Calculated properties

With r2SCAN, we obtain for Lu8Si8O27 (space group P1) a volume of 12.8 Å3/atom.
Calculations on KTa₂MoSi₆N₁₂ (space group P6̄2m) with r2SCAN yield a volume of 12.2 Å3/atom.
Calculations on GeSi (space group R3̄m) with r2SCAN yield a volume of 21.4 Å3/atom.
With r2SCAN, we obtain for Li2HgSiO4 (space group Pnma) a volume of 11.3 Å3/atom.